Mg4GeSe6 (Cc, no. 9) by r2SCAN+rVV10 => Bader volume averaged over Mg sites 7.0 Å^3, Bader volume averaged over Ge sites 14.3 Å^3, Bader volume averaged over Se sites 39.0 Å^3
Ce2H2IBr3 (P3m1, no. 156) by r2SCAN+rVV10 => Bader volume averaged over Ce sites 19.6 Å^3, Bader volume averaged over H sites 8.3 Å^3, Bader volume averaged over I sites 42.4 Å^3, Bader volume averaged over Br sites 35.7 Å^3
Na6IF12 (R-3, no. 148) by DFT-r2SCAN => Bader volume averaged over Na sites 8.6 Å^3, Bader volume averaged over I sites 10.5 Å^3, Bader volume averaged over F sites 18.0 Å^3
Ti12Sb3Te (Pmmm) by DFT-r2SCAN => Bader volume averaged over Ti sites 14.1 Å^3, Bader volume averaged over Sb sites 28.7 Å^3, Bader volume averaged over Te sites 28.4 Å^3
Y3ONTe2 (Pnma, no. 62) by DFT-r2SCAN => Bader volume averaged over Y sites 15.0 Å^3, Bader volume averaged over O sites 13.5 Å^3, Bader volume averaged over N sites 17.8 Å^3, Bader volume averaged over Te sites 43.6 Å^3
CaPd2GaSi (P4/nmm) by DFT-r2SCAN => Bader volume averaged over Ca sites 13.5 Å^3, Bader volume averaged over Pd sites 22.1 Å^3, Bader volume averaged over Ga sites 16.9 Å^3, Bader volume averaged over Si sites 15.7 Å^3
Hf4C2BiP (P-6m2, no. 187) by DFT-r2SCAN => Bader volume averaged over Hf sites 13.1 Å^3, Bader volume averaged over C sites 14.9 Å^3, Bader volume averaged over Bi sites 29.6 Å^3, Bader volume averaged over P sites 21.3 Å^3
La2Pd4InGa (P-3m1) by DFT-r2SCAN => Bader volume averaged over La sites 21.9 Å^3, Bader volume averaged over Pd sites 22.0 Å^3, Bader volume averaged over In sites 20.7 Å^3, Bader volume averaged over Ga sites 18.5 Å^3
Zr4RhSi (I422, no. 97) by DFT-r2SCAN => Bader volume averaged over Zr sites 18.2 Å^3, Bader volume averaged over Rh sites 22.6 Å^3, Bader volume averaged over Si sites 21.4 Å^3
MgAg6In5 (C2/m, no. 12) by DFT-r2SCAN => Bader volume averaged over Mg sites 6.7 Å^3, Bader volume averaged over Ag sites 21.2 Å^3, Bader volume averaged over In sites 21.7 Å^3
Co2ZnGa (I4/mmm, no. 139) by DFT-r2SCAN => Bader volume averaged over Co sites 12.0 Å^3, Bader volume averaged over Zn sites 11.0 Å^3, Bader volume averaged over Ga sites 12.0 Å^3
CaGa3Ge (Cm, no. 8) by DFT-r2SCAN => Bader volume averaged over Ca sites 14.8 Å^3, Bader volume averaged over Ga sites 20.7 Å^3, Bader volume averaged over Ge sites 26.6 Å^3
C8H8ClNO6 (P-1, no. 2) by r2SCAN+rVV10 => Bader volume averaged over C sites 9.6 Å^3, Bader volume averaged over H sites 4.5 Å^3, Bader volume averaged over O sites 16.6 Å^3, Bader volume averaged over N sites 13.2 Å^3, Bader volume averaged over Cl sites 5.4 Å^3
Y2NiAl6Si4 (R-3m) by DFT-r2SCAN => Bader volume averaged over Y sites 16.1 Å^3, Bader volume averaged over Ni sites 30.4 Å^3, Bader volume averaged over Al sites 8.2 Å^3, Bader volume averaged over Si sites 33.3 Å^3
MgHf2ZrN4 (Imma, no. 74) by DFT-r2SCAN => Bader volume averaged over Mg sites 4.8 Å^3, Bader volume averaged over Hf sites 10.8 Å^3, Bader volume averaged over Zr sites 11.3 Å^3, Bader volume averaged over N sites 13.5 Å^3
Mg5ZrAg4 (P4/mmm, no. 123) by DFT-r2SCAN => Bader volume averaged over Mg sites 6.9 Å^3, Bader volume averaged over Zr sites 35.1 Å^3, Bader volume averaged over Ag sites 30.0 Å^3
Cs3HgCl5 (I4/mcm, no. 140) by r2SCAN+rVV10 => Bader volume averaged over Cs sites 37.4 Å^3, Bader volume averaged over Hg sites 24.3 Å^3, Bader volume averaged over Cl sites 34.8 Å^3
W2FeB2 (Immm, no. 71) by DFT-r2SCAN => Bader volume averaged over W sites 12.9 Å^3, Bader volume averaged over Fe sites 9.6 Å^3, Bader volume averaged over B sites 8.1 Å^3
CaRh6Sn6 (Immm, no. 71) by DFT-r2SCAN => Bader volume averaged over Ca sites 13.2 Å^3, Bader volume averaged over Rh sites 18.3 Å^3, Bader volume averaged over Sn sites 19.3 Å^3
Sc5Zr5Sn6 (Amm2, no. 38) by DFT-r2SCAN => Bader volume averaged over Sc sites 12.4 Å^3, Bader volume averaged over Zr sites 20.5 Å^3, Bader volume averaged over Sn sites 33.2 Å^3
YTiIrO6 (C2/c, no. 15) by DFT-r2SCAN => Bader volume averaged over Y sites 12.8 Å^3, Bader volume averaged over Ti sites 6.8 Å^3, Bader volume averaged over Ir sites 11.3 Å^3, Bader volume averaged over O sites 13.3 Å^3
Zr6SnSb (Amm2, no. 38) by DFT-r2SCAN => Bader volume averaged over Zr sites 19.5 Å^3, Bader volume averaged over Sn sites 30.0 Å^3, Bader volume averaged over Sb sites 30.7 Å^3
C15H13MnNO5 (P-1, no. 2) by r2SCAN+rVV10 => Bader volume averaged over N sites 9.2 Å^3, Bader volume averaged over H sites 6.4 Å^3, Bader volume averaged over Mn sites 9.6 Å^3, Bader volume averaged over C sites 9.7 Å^3, Bader volume averaged over O sites 15.4 Å^3
RbScF4 (Cmcm, no. 63) by DFT-r2SCAN => Bader volume averaged over Rb sites 26.6 Å^3, Bader volume averaged over Sc sites 8.3 Å^3, Bader volume averaged over F sites 17.1 Å^3
Y2RuPd3Si4 (P-4m2, no. 115) by DFT-r2SCAN => Bader volume averaged over Y sites 14.9 Å^3, Bader volume averaged over Ru sites 19.5 Å^3, Bader volume averaged over Pd sites 18.7 Å^3, Bader volume averaged over Si sites 15.4 Å^3
BaNiCuAl5 (Imm2, no. 44) by DFT-r2SCAN => Bader volume averaged over Ba sites 25.3 Å^3, Bader volume averaged over Ni sites 28.8 Å^3, Bader volume averaged over Cu sites 27.1 Å^3, Bader volume averaged over Al sites 13.3 Å^3
Sr2AcNpN4 (P2/m, no. 10) by DFT-r2SCAN => Bader volume averaged over Sr sites 18.1 Å^3, Bader volume averaged over Ac sites 22.4 Å^3, Bader volume averaged over Np sites 17.2 Å^3, Bader volume averaged over N sites 17.3 Å^3
Cr(O2)F4 (P-1, no. 2) by r2SCAN+rVV10 => Bader volume averaged over Cr sites 6.8 Å^3, Bader volume averaged over O sites 14.6 Å^3, Bader volume averaged over F sites 13.7 Å^3
SrAgP2O7 (P21/c) by DFT-r2SCAN => Bader volume averaged over Ag sites 15.8 Å^3, Bader volume averaged over Sr sites 17.1 Å^3, Bader volume averaged over P sites 2.8 Å^3, Bader volume averaged over O sites 15.3 Å^3
Ca2Pd2Si (C2/c, no. 15) by DFT-r2SCAN => Bader volume averaged over Ca sites 14.3 Å^3, Bader volume averaged over Pd sites 26.2 Å^3, Bader volume averaged over Si sites 23.0 Å^3
Hf4AlGe7 (I-4m2) by DFT-r2SCAN => Bader volume averaged over Hf sites 14.5 Å^3, Bader volume averaged over Al sites 12.2 Å^3, Bader volume averaged over Ge sites 20.3 Å^3
C8H10CdK2N2 (C2/c, no. 15) by r2SCAN+rVV10 => Bader volume averaged over K sites 21.0 Å^3, Bader volume averaged over Cd sites 18.8 Å^3, Bader volume averaged over C sites 18.7 Å^3, Bader volume averaged over N sites 20.5 Å^3, Bader volume averaged over H sites 5.3 Å^3